Within the RPA on a reaction (on r2SCAN's orbitals), cubic dimagnesium germanide is found to have an energy to release solid magnesium in the random phase approximation of 0.56 eV per Mg atom.